We ran r²SCAN on a neutral O-site vacancy in AgIn5Hf2B8O24 [R-3] (in the oxygen-rich limit) and found that its formation energy E_f is 5.74 eV.
When a neutral Zr vacancy in ZrPdBi [F-43m] (Zr-rich) is calculated with r²SCAN, the formation energy E_f is -1.40 eV.
When a neutral N-site vacancy in Zn11Li13N12 [P3m1] (in the nitrogen-rich limit) is calculated with r²SCAN, the formation energy E_f is 0.33 eV.
When a neutral O-site vacancy in cubic pyrochlore Sc2Ge2O7 (in the oxygen-rich limit) is calculated with r²SCAN, the formation energy E_f is 4.63 eV.
When a neutral O-site vacancy in Nb24O25 [P4/mmm] (in the oxygen-rich limit) is calculated with r²SCAN, the formation energy E_f is 0.82 eV.
When a neutral Zn-site vacancy in Al2Zn3La [Cmmm] (in the zinc-rich limit) is calculated with r²SCAN, the formation energy E_f is 0.35 eV.
When a neutral Sn-site vacancy in Sn26Pd27Ti25 [R3] (in the tin-rich limit) is calculated with r²SCAN, the formation energy E_f is 2.92 eV.
We ran r2SCAN+U on a neutral Ni-site vacancy in MnNi13O14 [P-1] (in the nickel-rich limit) and found that its formation energy E_f is 1.54 eV.
We ran r²SCAN on a neutral Ge vacancy in Ti3Ge2N2 [P63/mmc] (Ge-rich) and found that its formation energy E_f is 0.66 eV.
When a neutral O-site vacancy in TiScMnO4 [Imma] (in the oxygen-rich limit) is calculated with r²SCAN, the formation energy E_f is 6.01 eV.
When a neutral Te-site vacancy in AgBa2Li2AsTe2 [P3m1] (in the tellurium-rich limit) is calculated with r2SCAN+rVV10, the formation energy E_f is 4.08 eV.
We ran r²SCAN on a neutral O-site vacancy in HfZn4Y2O4S5 [P-4m2] (in the oxygen-rich limit) and found that its formation energy E_f is 6.27 eV.